DFT results

vapor-phase conversion of PtCl2(CO)2 and Al(CH3)3 into Pt(CH3)Cl(CO)2 and Al(CH3)2Cl by exchange of ligands | transition-state theory with Eckart tunneling on PW6B95-D3(BJ)//ωB97X-D3(BJ) (remark: not checked against measurements; overstated, as the saddle lies below the reactants) | log10 of the rate constant in cm³ molecule⁻¹ s⁻¹ (100 °C, high-pressure limit) -15.3 | log10 of the rate constant in cm³ molecule⁻¹ s⁻¹ (200 °C, high-pressure limit) -15.3 | log10 of the rate constant in cm³ molecule⁻¹ s⁻¹ (300 °C, high-pressure limit) -15.2 | log10 of the rate constant in cm³ molecule⁻¹ s⁻¹ (400 °C, high-pressure limit) -15.2
gas-phase reaction Ga(CH3)3 + HCOOH → Ga(HCOO)(CH3)2 + CH4 | transition-state theory with Eckart tunneling on PBE0-D3(BJ)//ωB97X-D3(BJ) (remark: the same calculation in ωB97M-V missed its lab check on rates; overstated, as the saddle lies below the reactants) | log10 of the rate constant in cm³ molecule⁻¹ s⁻¹ (100 °C, high-pressure limit) -10.6 | log10 of the rate constant in cm³ molecule⁻¹ s⁻¹ (200 °C, high-pressure limit) -11.4 | log10 of the rate constant in cm³ molecule⁻¹ s⁻¹ (300 °C, high-pressure limit) -11.9 | log10 of the rate constant in cm³ molecule⁻¹ s⁻¹ (400 °C, high-pressure limit) -12.2
gas-phase protolysis Ru(EtCp)(dmpd) + HI → Ru(EtCp)I + Hdmpd, Hdmpd: 2,4-dimethyl-1,3-pentadiene, dmpd: 2,4-dimethylpentadienyl | transition-state theory with Eckart tunneling on r2SCAN-D4//ωB97X-D3(BJ) (remark: the same calculation in ωB97M-V missed its lab check on rates; a far lower saddle may exist) | log10 of the rate constant in cm³ molecule⁻¹ s⁻¹ (100 °C, high-pressure limit) -17.3 | log10 of the rate constant in cm³ molecule⁻¹ s⁻¹ (200 °C, high-pressure limit) -15.2 | log10 of the rate constant in cm³ molecule⁻¹ s⁻¹ (300 °C, high-pressure limit) -14.8 | log10 of the rate constant in cm³ molecule⁻¹ s⁻¹ (400 °C, high-pressure limit) -14.7
gas-phase reaction Hf(CH3)2Cp2 + Si(O)(OSiH3)2 → Hf(OSi(OSiH3)2(cyclo[CHCHCHCHCH]))(CH3)2Cp, second reactant: a molecular model of a silanone, which is an Si=O; surface modeled: silica | transition-state theory with Eckart tunneling on r2SCAN-D4//ωB97X-D3(BJ) (remark: not checked against measurements; overstated, as the saddle lies below the reactants) | log10 of the rate constant in cm³ molecule⁻¹ s⁻¹ (100 °C, high-pressure limit) -15.6 | log10 of the rate constant in cm³ molecule⁻¹ s⁻¹ (200 °C, high-pressure limit) -15.9 | log10 of the rate constant in cm³ molecule⁻¹ s⁻¹ (300 °C, high-pressure limit) -16.0 | log10 of the rate constant in cm³ molecule⁻¹ s⁻¹ (400 °C, high-pressure limit) -16.0
the gas-phase reaction Mo(cyclo[CH2CHCHCHCHCHCH])(CO)2 + C6H5OH → MoH(cyclo[CH2CHCHCHCHCHCH])(OC6H5)(CO)2, second reactant: a molecular model of a phenolic hydroxyl; surface modeled: an oxidised carbon mask, or a resist | transition-state theory with Eckart tunneling on PW6B95-D3(BJ)//ωB97X-D3(BJ) (remark: not checked against measurements) | log10 of the rate constant in cm³ molecule⁻¹ s⁻¹ (100 °C, high-pressure limit) -16.9 | log10 of the rate constant in cm³ molecule⁻¹ s⁻¹ (200 °C, high-pressure limit) -16.7 | log10 of the rate constant in cm³ molecule⁻¹ s⁻¹ (300 °C, high-pressure limit) -16.6 | log10 of the rate constant in cm³ molecule⁻¹ s⁻¹ (400 °C, high-pressure limit) -16.5
oxidative addition IrCl3(g) + H2(g) → IrH2Cl3(g) | transition-state theory with Eckart tunneling on CCSD(T)//ωB97X-D3(BJ) (remark: the same calculation in ωB97M-V missed its lab check on rates; a lower saddle may exist; needs a change of spin, so may be far slower; overstated, as the saddle lies below the reactants; may be far slower at low pressure; strong spin-orbit coupling is left out; its basis overbinds saddles with such heavy atoms, so the barrier is probably too low) | log10 of the rate constant in cm³ molecule⁻¹ s⁻¹ (100 °C, triplet path, high-pressure limit) -10.0 | log10 of the rate constant in cm³ molecule⁻¹ s⁻¹ (200 °C, triplet path, high-pressure limit) -10.3 | log10 of the rate constant in cm³ molecule⁻¹ s⁻¹ (300 °C, triplet path, high-pressure limit) -10.4 | log10 of the rate constant in cm³ molecule⁻¹ s⁻¹ (400 °C, triplet path, high-pressure limit) -10.5
the gas-phase ligand exchange MoO2Br2 + SiCl4 → MoO2BrCl + SiBrCl3 | transition-state theory with Eckart tunneling on r2SCAN-D4//ωB97X-D3(BJ) (remark: not checked against measurements) | log10 of the rate constant in cm³ molecule⁻¹ s⁻¹ (100 °C, high-pressure limit) -33.7 | log10 of the rate constant in cm³ molecule⁻¹ s⁻¹ (200 °C, high-pressure limit) -29.8 | log10 of the rate constant in cm³ molecule⁻¹ s⁻¹ (300 °C, high-pressure limit) -27.2 | log10 of the rate constant in cm³ molecule⁻¹ s⁻¹ (400 °C, high-pressure limit) -25.3
gas-phase addition of CH3OH to MoOCl4 to form Mo(CH3O)(OH)Cl4 | transition-state theory with Eckart tunneling on r2SCAN-D4//ωB97X-D3(BJ) (ωB97X-V for some structures) (remark: not checked against measurements; may be far slower at low pressure) | log10 of the rate constant in cm³ molecule⁻¹ s⁻¹ (100 °C, high-pressure limit) -23.1 | log10 of the rate constant in cm³ molecule⁻¹ s⁻¹ (200 °C, high-pressure limit) -21.4 | log10 of the rate constant in cm³ molecule⁻¹ s⁻¹ (300 °C, high-pressure limit) -20.2 | log10 of the rate constant in cm³ molecule⁻¹ s⁻¹ (400 °C, high-pressure limit) -19.3
the gas-phase reaction HfCp2Cl2 + Si(OH)(CH3)(OSiH3)2 → Hf(OSi(CH3)(OSiH3)2)CpCl2 + CpH, second reactant: a molecular model of a silanol beside a methyl; surface modeled: a low-k organosilicate | transition-state theory with Eckart tunneling on r2SCAN-D4//ωB97X-D3(BJ) (remark: not checked against measurements) | log10 of the rate constant in cm³ molecule⁻¹ s⁻¹ (100 °C, high-pressure limit) -21.7 | log10 of the rate constant in cm³ molecule⁻¹ s⁻¹ (200 °C, high-pressure limit) -20.9 | log10 of the rate constant in cm³ molecule⁻¹ s⁻¹ (300 °C, high-pressure limit) -20.3 | log10 of the rate constant in cm³ molecule⁻¹ s⁻¹ (400 °C, high-pressure limit) -19.9
gas-phase oxidative addition Mo(CH2CHCH2)Cp(CO) + CH3CH2I → Mo(CH2CHCH2)(C2H5)CpI(CO) | transition-state theory with Eckart tunneling on PW6B95-D3(BJ)//ωB97X-D3(BJ) (remark: the same calculation in ωB97M-V missed its lab check on rates; may be far slower at low pressure; backside and radical paths weren't searched) | log10 of the rate constant in cm³ molecule⁻¹ s⁻¹ (100 °C, high-pressure limit) -22.3 | log10 of the rate constant in cm³ molecule⁻¹ s⁻¹ (200 °C, high-pressure limit) -20.9 | log10 of the rate constant in cm³ molecule⁻¹ s⁻¹ (300 °C, high-pressure limit) -20.0 | log10 of the rate constant in cm³ molecule⁻¹ s⁻¹ (400 °C, high-pressure limit) -19.4
abstraction SiH2Cl2(g) + CH3(g) → SiHCl2(g) + CH4(g) | transition-state theory with Eckart tunneling on r2SCAN-D4//ωB97X-D3(BJ) | log10 of the rate constant in cm³ molecule⁻¹ s⁻¹ (100 °C, high-pressure limit) -14.2 | log10 of the rate constant in cm³ molecule⁻¹ s⁻¹ (200 °C, high-pressure limit) -13.8 | log10 of the rate constant in cm³ molecule⁻¹ s⁻¹ (300 °C, high-pressure limit) -13.6 | log10 of the rate constant in cm³ molecule⁻¹ s⁻¹ (400 °C, high-pressure limit) -13.3
formation of Ti(SiH2CH3)Cl3 from Ti(CH3)Cl3 and SiH2 via gas-phase insertion | transition-state theory with Eckart tunneling on PBE0-D3(BJ)//ωB97X-D3(BJ) (remark: the same calculation in ωB97M-V missed its lab check on rates; overstated, as the saddle lies below the reactants; may be far slower at low pressure) | log10 of the rate constant in cm³ molecule⁻¹ s⁻¹ (100 °C, high-pressure limit) -12.1 | log10 of the rate constant in cm³ molecule⁻¹ s⁻¹ (200 °C, high-pressure limit) -12.3 | log10 of the rate constant in cm³ molecule⁻¹ s⁻¹ (300 °C, high-pressure limit) -12.4 | log10 of the rate constant in cm³ molecule⁻¹ s⁻¹ (400 °C, high-pressure limit) -12.5
the gas-phase silylation SiH2Cl2 + SiH2Cl2 → SiHCl2SiHCl2 + H2 | transition-state theory with Eckart tunneling on ωB97M-V//ωB97X-D3(BJ) (remark: not checked against measurements) | log10 of the rate constant in cm³ molecule⁻¹ s⁻¹ (100 °C, high-pressure limit) -53.1 | log10 of the rate constant in cm³ molecule⁻¹ s⁻¹ (200 °C, high-pressure limit) -45.0 | log10 of the rate constant in cm³ molecule⁻¹ s⁻¹ (300 °C, high-pressure limit) -39.7 | log10 of the rate constant in cm³ molecule⁻¹ s⁻¹ (400 °C, high-pressure limit) -35.8
gas-phase silylation CoCp(CO)2 + SiH4 → Co(SiH3)(CO)2 + CpH | transition-state theory with Eckart tunneling on r2SCAN-D4//ωB97X-D3(BJ) (remark: not checked against measurements; needs a change of spin, so may be far slower) | log10 of the rate constant in cm³ molecule⁻¹ s⁻¹ (100 °C, triplet path, high-pressure limit) -38.5 | log10 of the rate constant in cm³ molecule⁻¹ s⁻¹ (200 °C, triplet path, high-pressure limit) -31.5 | log10 of the rate constant in cm³ molecule⁻¹ s⁻¹ (300 °C, triplet path, high-pressure limit) -27.1 | log10 of the rate constant in cm³ molecule⁻¹ s⁻¹ (400 °C, triplet path, high-pressure limit) -24.5
abstraction NbCl5(g) + H(g) → NbCl4(g) + HCl(g) | transition-state theory with Eckart tunneling on ωB97M-V//ωB97X-D3(BJ) (remark: not checked against measurements) | log10 of the rate constant in cm³ molecule⁻¹ s⁻¹ (100 °C, high-pressure limit) -12.4 | log10 of the rate constant in cm³ molecule⁻¹ s⁻¹ (200 °C, high-pressure limit) -11.9 | log10 of the rate constant in cm³ molecule⁻¹ s⁻¹ (300 °C, high-pressure limit) -11.5 | log10 of the rate constant in cm³ molecule⁻¹ s⁻¹ (400 °C, high-pressure limit) -11.2
vapor-phase conversion of WOCl4 and Si2H6 into WH(O)Cl3 and SiH3SiH2Cl by exchange of ligands | transition-state theory with Eckart tunneling on PBE0-D3(BJ)//ωB97X-D3(BJ) (remark: not checked against measurements; part of the path wasn't followed, so the barrier may be higher) | log10 of the rate constant in cm³ molecule⁻¹ s⁻¹ (100 °C, high-pressure limit) -24.7 | log10 of the rate constant in cm³ molecule⁻¹ s⁻¹ (200 °C, high-pressure limit) -22.5 | log10 of the rate constant in cm³ molecule⁻¹ s⁻¹ (300 °C, high-pressure limit) -21.1 | log10 of the rate constant in cm³ molecule⁻¹ s⁻¹ (400 °C, high-pressure limit) -20.0
gas-phase reaction SiH2Cl2 + H2O2 → SiH2ClOOH + HCl | transition-state theory with Eckart tunneling on ωB97M-V//ωB97X-D3(BJ) (remark: this method missed its lab check on rates; part of the path wasn't followed, so the barrier may be higher) | log10 of the rate constant in cm³ molecule⁻¹ s⁻¹ (100 °C, high-pressure limit) -23.8 | log10 of the rate constant in cm³ molecule⁻¹ s⁻¹ (200 °C, high-pressure limit) -21.7 | log10 of the rate constant in cm³ molecule⁻¹ s⁻¹ (300 °C, high-pressure limit) -20.3 | log10 of the rate constant in cm³ molecule⁻¹ s⁻¹ (400 °C, high-pressure limit) -19.3
the gas-phase protolysis Ga(C2H5)3 + N2H4 → Ga(NH2NH)(C2H5)2 + C2H6 | transition-state theory with Eckart tunneling on PBE0-D3(BJ)//ωB97X-D3(BJ) (remark: the same calculation in ωB97M-V missed its lab check on rates) | log10 of the rate constant in cm³ molecule⁻¹ s⁻¹ (100 °C, high-pressure limit) -21.3 | log10 of the rate constant in cm³ molecule⁻¹ s⁻¹ (200 °C, high-pressure limit) -20.0 | log10 of the rate constant in cm³ molecule⁻¹ s⁻¹ (300 °C, high-pressure limit) -19.0 | log10 of the rate constant in cm³ molecule⁻¹ s⁻¹ (400 °C, high-pressure limit) -18.3
gas-phase oxidative addition of SiH2Cl2 to Ru(dmbd)(CO)2 to give Ru(SiH2Cl)(dmbd)Cl(CO)2, dmbd: 2,3-dimethylbutadiene | transition-state theory with Eckart tunneling on r2SCAN-D4//ωB97X-D3(BJ) (remark: the same calculation in ωB97M-V missed its lab check on rates; part of the path wasn't followed, so the barrier may be higher; overstated, as the saddle lies below the reactants; may be far slower at low pressure) | log10 of the rate constant in cm³ molecule⁻¹ s⁻¹ (100 °C, high-pressure limit) -16.3 | log10 of the rate constant in cm³ molecule⁻¹ s⁻¹ (200 °C, high-pressure limit) -16.3 | log10 of the rate constant in cm³ molecule⁻¹ s⁻¹ (300 °C, high-pressure limit) -16.2 | log10 of the rate constant in cm³ molecule⁻¹ s⁻¹ (400 °C, high-pressure limit) -16.2
gas-phase reaction HfCl4 + cyclo[OSiH2OSiH2OSiH2OSiH2] → Hf(OSiH2OSiH2OSiH2OSiH2Cl)Cl3, second reactant: a molecular model of a siloxane ring of four Si; surface modeled: silica | transition-state theory with Eckart tunneling on PBE0-D3(BJ)//ωB97X-D3(BJ) (remark: not checked against measurements; another of the model's groups binds in the highest saddle, which may lie too low) | log10 of the rate constant in cm³ molecule⁻¹ s⁻¹ (100 °C, high-pressure limit) -20.5 | log10 of the rate constant in cm³ molecule⁻¹ s⁻¹ (200 °C, high-pressure limit) -19.5 | log10 of the rate constant in cm³ molecule⁻¹ s⁻¹ (300 °C, high-pressure limit) -18.8 | log10 of the rate constant in cm³ molecule⁻¹ s⁻¹ (400 °C, high-pressure limit) -18.2
gas-phase reaction MoOCl4 + B(OH)(OSiH3)2 → MoO(OB(OSiH3)2)Cl3 + HCl, second reactant: a molecular model of boron's hydroxyl; surface modeled: silica | transition-state theory with Eckart tunneling on PBE0-D3(BJ)//ωB97X-D3(BJ) (remark: not checked against measurements) | log10 of the rate constant in cm³ molecule⁻¹ s⁻¹ (100 °C, high-pressure limit) -18.7 | log10 of the rate constant in cm³ molecule⁻¹ s⁻¹ (200 °C, high-pressure limit) -18.1 | log10 of the rate constant in cm³ molecule⁻¹ s⁻¹ (300 °C, high-pressure limit) -17.6 | log10 of the rate constant in cm³ molecule⁻¹ s⁻¹ (400 °C, high-pressure limit) -17.3
gas-phase ligand exchange Ni(CH2CHCH2)Cp + SiH2Cl2 → NiCpCl + SiH2ClCH2CHCH2 | transition-state theory with Eckart tunneling on r2SCAN-D4//ωB97X-D3(BJ) (remark: not checked against measurements; needs a change of spin, so may be far slower) | log10 of the rate constant in cm³ molecule⁻¹ s⁻¹ (100 °C, triplet path, high-pressure limit) -29.4 | log10 of the rate constant in cm³ molecule⁻¹ s⁻¹ (200 °C, triplet path, high-pressure limit) -26.3 | log10 of the rate constant in cm³ molecule⁻¹ s⁻¹ (300 °C, triplet path, high-pressure limit) -24.2 | log10 of the rate constant in cm³ molecule⁻¹ s⁻¹ (400 °C, triplet path, high-pressure limit) -22.7
gas-phase ligand exchange Cu(iPr-amd) + AlH(CH3)2 → CuH + Al(iPr-amd)(CH3)2, iPr-amd: N,N'-diisopropylacetamidinate | transition-state theory with Eckart tunneling on PW6B95-D3(BJ)//ωB97X-D3(BJ) (remark: not checked against measurements; in ωB97M-V at 300 °C it's limited by collisions, so only an upper bound; overstated, as the saddle lies below the reactants) | log10 of the rate constant in cm³ molecule⁻¹ s⁻¹ (100 °C, high-pressure limit) -9.5 | log10 of the rate constant in cm³ molecule⁻¹ s⁻¹ (200 °C, high-pressure limit) -9.4 | log10 of the rate constant in cm³ molecule⁻¹ s⁻¹ (300 °C, high-pressure limit) -9.4 | log10 of the rate constant in cm³ molecule⁻¹ s⁻¹ (400 °C, high-pressure limit) -9.4
gas-phase reaction MoCl5 + HOSiH2OSiH2OH → Mo(OSiH2OSiH2OH)Cl4 + HCl, second reactant: a molecular model of a pair of neighbouring silanols; surface modeled: silica | transition-state theory with Eckart tunneling on ωB97M-V//ωB97X-D3(BJ) (remark: not checked against measurements; a proton relay through the neighboring OH wasn't searched, and can be far lower) | log10 of the rate constant in cm³ molecule⁻¹ s⁻¹ (100 °C, high-pressure limit) -16.1 | log10 of the rate constant in cm³ molecule⁻¹ s⁻¹ (200 °C, high-pressure limit) -16.2 | log10 of the rate constant in cm³ molecule⁻¹ s⁻¹ (300 °C, high-pressure limit) -16.2 | log10 of the rate constant in cm³ molecule⁻¹ s⁻¹ (400 °C, high-pressure limit) -16.2
CH3OH oxidative addition at the iridium center of Ir(acac)(CO) yielding IrH(CH3O)(acac)(CO) in the gas phase, acac: acetylacetonate | transition-state theory with Eckart tunneling on ωB97M-V//ωB97X-D3(BJ) (remark: this method missed its lab check on rates; overstated, as the saddle lies below the reactants; may be far slower at low pressure) | log10 of the rate constant in cm³ molecule⁻¹ s⁻¹ (100 °C, high-pressure limit) -9.5 | log10 of the rate constant in cm³ molecule⁻¹ s⁻¹ (200 °C, high-pressure limit) -10.1 | log10 of the rate constant in cm³ molecule⁻¹ s⁻¹ (300 °C, high-pressure limit) -10.8 | log10 of the rate constant in cm³ molecule⁻¹ s⁻¹ (400 °C, high-pressure limit) -11.3
abstraction TiF4(g) + SiH3(g) → TiF3(g) + SiH3F(g) | transition-state theory with Eckart tunneling on PBE0-D3(BJ)//ωB97X-D3(BJ) (remark: not checked against measurements) | log10 of the rate constant in cm³ molecule⁻¹ s⁻¹ (100 °C, high-pressure limit) -15.9 | log10 of the rate constant in cm³ molecule⁻¹ s⁻¹ (200 °C, high-pressure limit) -15.2 | log10 of the rate constant in cm³ molecule⁻¹ s⁻¹ (300 °C, high-pressure limit) -14.6 | log10 of the rate constant in cm³ molecule⁻¹ s⁻¹ (400 °C, high-pressure limit) -14.3
gas-phase ligand exchange Mo(CH2CHCH2)Cp(CO)2 + AlCl3 → MoCpCl(CO)2 + Al(CH2CHCH2)Cl2 | transition-state theory with Eckart tunneling on ωB97M-V//ωB97X-D3(BJ) (remark: not checked against measurements; in ωB97M-V at 300 °C it's limited by the products' separation, so only an upper bound) | log10 of the rate constant in cm³ molecule⁻¹ s⁻¹ (100 °C, high-pressure limit) -28.0 | log10 of the rate constant in cm³ molecule⁻¹ s⁻¹ (200 °C, high-pressure limit) -23.6 | log10 of the rate constant in cm³ molecule⁻¹ s⁻¹ (300 °C, high-pressure limit) -20.8 | log10 of the rate constant in cm³ molecule⁻¹ s⁻¹ (400 °C, high-pressure limit) -18.8
gas-phase reaction MoOF4 + Si(OOH)(OSiH3)3 → MoO(OOSi(OSiH3)3)F3 + HF, second reactant: a molecular model of a hydroperoxide; surface modeled: silica | transition-state theory with Eckart tunneling on PBE0-D3(BJ)//ωB97X-D3(BJ) (remark: not checked against measurements; another of the model's groups binds in the highest saddle, which may lie too low) | log10 of the rate constant in cm³ molecule⁻¹ s⁻¹ (100 °C, high-pressure limit) -21.1 | log10 of the rate constant in cm³ molecule⁻¹ s⁻¹ (200 °C, high-pressure limit) -20.3 | log10 of the rate constant in cm³ molecule⁻¹ s⁻¹ (300 °C, high-pressure limit) -19.7 | log10 of the rate constant in cm³ molecule⁻¹ s⁻¹ (400 °C, high-pressure limit) -19.2
gas-phase reaction Si(CH3)3(OCH3) + cyclo[NHSiH2NHSiH2] → Si(CH3)3(cyclo[NSiH2NHSiH2]) + CH3OH, second reactant: a molecular model of a silazane ring of two Si; surface modeled: silicon nitride | transition-state theory with Eckart tunneling on PW6B95-D3(BJ)//ωB97X-D3(BJ) (remark: not checked against measurements; a structure keeps a stray imaginary mode) | log10 of the rate constant in cm³ molecule⁻¹ s⁻¹ (100 °C, high-pressure limit) -36.4 | log10 of the rate constant in cm³ molecule⁻¹ s⁻¹ (200 °C, high-pressure limit) -32.0 | log10 of the rate constant in cm³ molecule⁻¹ s⁻¹ (300 °C, high-pressure limit) -29.2 | log10 of the rate constant in cm³ molecule⁻¹ s⁻¹ (400 °C, high-pressure limit) -27.1
protolysis reaction RhCl(CO)2(g) + CH3CH(CH3)OH(g) → Rh(CH3CH(CH3)O)(CO)2(g) + HCl(g) | transition-state theory with Eckart tunneling on r2SCAN-D4//ωB97X-D3(BJ) (remark: the same calculation in ωB97M-V missed its lab check on rates) | log10 of the rate constant in cm³ molecule⁻¹ s⁻¹ (100 °C, high-pressure limit) -18.3 | log10 of the rate constant in cm³ molecule⁻¹ s⁻¹ (200 °C, high-pressure limit) -17.8 | log10 of the rate constant in cm³ molecule⁻¹ s⁻¹ (300 °C, high-pressure limit) -17.5 | log10 of the rate constant in cm³ molecule⁻¹ s⁻¹ (400 °C, high-pressure limit) -17.3
gas-phase reaction Al(CH3CH(CH3)O)(CH3)2 + Si(NH2)(OSiH3)3 → Al(NHSi(OSiH3)3)(CH3CH(CH3)O)(CH3) + CH4, second reactant: a molecular model of an amino group on oxide; surface modeled: silicon oxynitride | transition-state theory with Eckart tunneling on r2SCAN-D4//ωB97X-D3(BJ) (remark: not checked against measurements; overstated, as the saddle lies below the reactants) | log10 of the rate constant in cm³ molecule⁻¹ s⁻¹ (100 °C, high-pressure limit) -16.8 | log10 of the rate constant in cm³ molecule⁻¹ s⁻¹ (200 °C, high-pressure limit) -17.2 | log10 of the rate constant in cm³ molecule⁻¹ s⁻¹ (300 °C, high-pressure limit) -17.4 | log10 of the rate constant in cm³ molecule⁻¹ s⁻¹ (400 °C, high-pressure limit) -17.5
gas-phase abstraction Ru(dmbd)(CO)3 + CH3 → Ru(CH3C(CH2)C(CH2)CH2)(CO)3 + CH4, dmbd: 2,3-dimethylbutadiene | transition-state theory with Eckart tunneling on PBE0-D3(BJ)//ωB97X-D3(BJ) (remark: not checked against measurements) | log10 of the rate constant in cm³ molecule⁻¹ s⁻¹ (100 °C, high-pressure limit) -16.9 | log10 of the rate constant in cm³ molecule⁻¹ s⁻¹ (200 °C, high-pressure limit) -16.2 | log10 of the rate constant in cm³ molecule⁻¹ s⁻¹ (300 °C, high-pressure limit) -15.8 | log10 of the rate constant in cm³ molecule⁻¹ s⁻¹ (400 °C, high-pressure limit) -15.4